Calculated properties

With PBEsol, we obtain for ZnV4GeC2 [P-6m2, hexagonal] a lowest optical phonon at the zone centre (negative if imaginary) of 100.8 cm⁻¹, a resistivity from phonons at 300 K (in the basal plane) of 34.15 μΩ cm, a resistivity from phonons at 300 K (along c) of 102.1 μΩ cm, an electron-phonon coupling constant λ of 0.320 and an electrons' mean free path at 300 K of 4.341 nm.

Calculations on Ag2AuSc [P4mm, tetragonal] with SevenNet-0 (machine-learned potential) (remark: without LO-TO splitting) yield a top optical phonon of 197 cm⁻¹.

With r2SCAN, we obtain for Zr2PbBaO6 [Imm2, orthorhombic] an energy of formation of -3.15 eV per atom.

Calculations on lithium hydrogen selenide [R3m, rhombohedral] with mTASK yield a theoretical band gap of 3.93 eV.